Computed values

[DFT (LDA)] P42/nmc HfO2 containing 3.12 cation% Y, 3.12 cation% Gd and compensating vacancies on 1.56% of O sites, fully relaxed Hf30YGdO63 supercell, one special quasi-random structure (remark: the same calculation in r2SCAN+rVV10 missed its lab check; functionals disagree widely): mean static dielectric constant at fixed strain = 42.3, smallest principal value of εr^S (static) = 21.8, intermediate principal static dielectric constant at constant strain = 48.7, ε_max^S (static, largest principal value) = 56.3
[DFT-HSE06] tetragonal (P42/nmc) Hf0.5Zr0.5O2 with La on 3.12% of the cation sites, Al on 3.12% of the cation sites and compensating vacancies on 1.56% of the O sites, stress-free, one quasi-random Hf15Zr15LaAlO63 cell (remark: the same calculation in r2SCAN+rVV10 missed its lab check; the tetragonal cell is distorted, and is tetragonal only on average; the cell is held, and may deform if free): mean static dielectric constant at fixed strain = 31.6, smallest principal value of εr^S (static) = 25.9, intermediate principal static dielectric constant at constant strain = 28.8, ε_max^S (static, largest principal value) = 40.0
[DFT-PBEsol] P21/c-HfO2, εxx = εyy = +3% referred to the polar phase's (101) plane, this phase's own lowest-energy orientation (remark: not checked against measurements): mean static dielectric constant at fixed strain = 18.3, static permittivity normal to the film (at fixed strain, with its long axis at about 45° to the film's normal, its twofold axis in the film's plane and the normal within its obtuse angle) = 19.8, mean optical dielectric constant = 5.08, smallest principal value of εr^S (static) = 15.1, intermediate principal static dielectric constant at constant strain = 18.8, ε_max^S (static, largest principal value) = 21.0
[DFT (LDA)] tetragonal (P42/nmc) ZrO2 with Y on 12.5% of the cation sites and compensating vacancies on 3.12% of the O sites, clamped to the polar phase's (111) plane at 0% biaxial strain, in its own lowest orientation, one quasi-random Zr28Y4O62 cell (remark: the same calculation in r2SCAN+rVV10 missed its lab check): mean static dielectric constant at fixed strain = 33.0, static relative permittivity perpendicular to the film plane, strain held fixed, 4-fold axis inclined about 55° to the normal = 29.8, smallest principal value of εr^S (static) = 28.6, intermediate principal static dielectric constant at constant strain = 31.8, ε_max^S (static, largest principal value) = 38.6
[DFT-PBEsol] monoclinic (P21/c) HfO2 with La on 6.25% of the cation sites and F on 3.12% of the anion sites, stress-free, one quasi-random Hf30La2O62F2 cell: mean static dielectric constant at fixed strain = 18.9, smallest principal value of εr^S (static) = 15.9, intermediate principal static dielectric constant at constant strain = 19.5, ε_max^S (static, largest principal value) = 21.5
[DFT (LDA)] tetragonal (P42/nmc) HfO2 with Al on 12.5% of the cation sites and compensating vacancies on 3.12% of the O sites, clamped to the polar phase's (111) plane at +2% biaxial strain, in its own lowest orientation, one quasi-random Hf28Al4O62 cell (remark: the same calculation in r2SCAN+rVV10 missed its lab check; the tetragonal cell is distorted, and is tetragonal only on average): mean static dielectric constant at fixed strain = 27.7, static relative permittivity perpendicular to the film plane, strain held fixed, 4-fold axis inclined about 55° to the normal = 27.2, smallest principal value of εr^S (static) = 18.3, intermediate principal static dielectric constant at constant strain = 28.2, ε_max^S (static, largest principal value) = 36.5
[DFT-PBEsol] rutile TiO2 supercell (8 formula units) with 1 Ca and 2 Ta substituting for Ti atoms, lowest-energy ordering found, stress-free Cm structure, ideal rutile setting with a ≤ b, clamped single-domain response at 0 K (remark: the same calculation in r2SCAN+rVV10 missed its lab check; the cell is polar, so this may be a frozen ferroelectric's response; undoped rutile TiO2 comes out much too soft): isotropic average of the static dielectric tensor = 106, static k-value in the a direction = 113, εb(0) = 113, static dielectric constant along c = 92.7
[DFT-HSE06] P42/nmc tetragonal ZrO2:(Y,F), Y on 6.25% of cation sites, F on 3.12% of anion sites, fully relaxed Zr30Y2O62F2 supercell, one special quasi-random structure (remark: the same calculation in r2SCAN+rVV10 missed its lab check): mean static dielectric constant at fixed strain = 55.4, smallest principal value of εr^S (static) = 19.2, intermediate principal static dielectric constant at constant strain = 68.6, ε_max^S (static, largest principal value) = 78.4
[DFT-r2SCAN] m-phase (P21/c) HfO2 containing 6.25 at.% Y on a cation basis and compensating V_O on 1.56% of the O sites, with Y successively filling adjacent cation planes parallel to (001) of the polar phase, Hf30Y2O63 supercell, cell shape and volume relaxed to zero stress: mean static dielectric constant at fixed strain = 17.4, smallest principal value of εr^S (static) = 14.7, intermediate principal static dielectric constant at constant strain = 17.9, ε_max^S (static, largest principal value) = 19.6
[DFT-r2SCAN] polar orthorhombic (Pca21) ZrO2 with N on 3.12% of the anion sites and H on 3.12% of the anion sites, Zr32O60N2H2 supercell, cell shape and volume relaxed to zero stress: mean static dielectric constant at fixed strain = 25.7, εaa(0) at fixed strain, a being the long axis = 22.0, static relative permittivity εr along the b axis at constant strain = 26.6, ε33^S (static, polar axis c) = 28.5
[DFT (LDA)] rutile TiO2, (001) film clamped to the lattice of RuO2, space group P42/mnm, the ideal rutile cell's axes a ≤ b, single domain at 0 K and fixed strain (remark: the same calculation in r2SCAN+rVV10 missed its lab check; undoped rutile TiO2 comes out much too soft): isotropic average of the static dielectric tensor = 164, out-of-plane static dielectric constant = 206, static k-value in the a direction = 143, εb(0) = 143, static dielectric constant along c = 206
[DFT-HSE06] Y-doped m-HfO2 (P21/c), 18.8 cat% Y, with 4.69% compensating O vacancies, fully relaxed Hf26Y6O61 supercell, one special quasi-random structure: mean static dielectric constant at fixed strain = 16.4, smallest principal value of εr^S (static) = 14.7, intermediate principal static dielectric constant at constant strain = 16.8, ε_max^S (static, largest principal value) = 17.7